Computed values

With harmonic transition-state theory on rev-vdW-DF2, we obtain for MoO2I2* dissociation to MoO2I* + I* on I/Mo(321) with an initial coverage of 5.4 I atoms/nm² (1.11 nm² surface supercell) (remark: this method missed its lab check on clean surfaces' barriers; the layer rearranges into a higher form than its reference, and a lower one may exist; the saddle has no imaginary mode on a rigid slab; may be too fast, as any rise to the separated fragments isn't counted) a log10 of the forward rate coefficient in s⁻¹ at 200 °C of -2.5, a log10 of the forward rate coefficient in s⁻¹ at 300 °C of 0.1 and a log10 of the forward rate coefficient in s⁻¹ at 400 °C of 2.0.